NaMnGe (P4/nmm, #129) was studied in r²SCAN, where its D_calc equals 3.82 g/cm3, its signed distance to the hull of all other phases (positive above) equals -17 meV/atom, its cohesive energy equals 2.91 eV/atom and its DOS(E_F) equals 0.41 per eV per atom. NaFeCuAsTe (P3m1, #156) was studied in r²SCAN, where its magnetic moment per atom equals 0.00 μB per atom. Cu3MoO6 (P21/c) was studied in r²SCAN, where its D_calc equals 5.00 g/cm3, its signed distance to the hull of all other phases (positive above) equals 34 meV/atom and its cohesive energy equals 4.70 eV/atom. Within r²SCAN, Fe3Rh3Pt2 (R-3m) is found to have a modulus of elasticity in shear of 109 GPa and a Young's modulus of 283 GPa. Sc2Cr3S12 (P321, #150) was studied in r²SCAN, where its atomic volume equals 20.9 Å^3/atom. Within r²SCAN, Rh3CuAl4 (P4/mmm, #123) is found to have a B_0 of 192 GPa. Within r²SCAN+rVV10, Zn2TeSe (P-4m2, #115) is found to have an atomic volume of 25.3 Å^3/atom. Ba6Zr10O11 (P4mm, #99) (non-spin-polarized) was studied in r²SCAN, where its D_calc equals 5.41 g/cm3, its cohesive energy equals 6.03 eV/atom and its DOS(E_F) equals 0.597 per eV per atom.